compound & system & method & remark & adsorption energy prior to reaction (negative values indicate binding) [eV] & reaction energy with reactants and products at infinite separation [eV] & reaction energy from separated reactants to separated products at the most favorable site found [eV] & reaction energy from isolated reactants to adsorbed products (before desorption) [eV] & desorption energy of the gas-phase product [eV] \\
\hline
hydroxylated α-cristobalite SiO$_2$(101) (single silanols, 4.9 OH/nm²) & reaction O-AlMeCl* + H2O2 → O-AlCl(OOH)* + CH4 (co-reactant's ligand exchange; following O-H* + AlMe2Cl → O-AlMeCl* + CH4; the grafted Al is bonded to one O and one OH of the surface), 1.63 nm² surface cell & rev-vdW-DF2//r2SCAN+rVV10 & not checked against measurements & -0.83 & -1.36 & -1.47 & -1.55 & 0.19 \\